Simulation summary

1. 2H-MoSe2 (P63/mmc) doped on the Se site to Cl/(Cl + Se) = 6.25% (2.0×10²¹ cm⁻³), bulk layered crystal, periodic neutral dopants, undoped r2SCAN+rVV10 lattice, site symmetry 3m, no SOC: r2SCAN on r2SCAN+rVV10 geometries (remark: not checked against measurements; another form is close in energy, and other methods may prefer it) chlorine character of the conduction band edge 2.8 %, CBM exchange splitting ΔEex (minority − majority) 0.049 eV